CoSi2V2 (Immm) was studied in PET-OMat-S (machine-learned potential), where its ΔHf equals -0.50 eV/atom.